First-principles data

Compound & System & Method & Remark & Quadrupole coupling C_Q of ¹⁷O [MHz] \\
\hline
In-Ga-Zn oxide (amorphous, 1:4:1 metal atomic ratio) & O atom (bonded to 3 Ga and 1 Zn at 1.86 to 2.26 Å), defect-free, quenched sample 3 & r2SCAN with semicore states & such values missed their lab check; a learned potential made the glass & 3.43 \\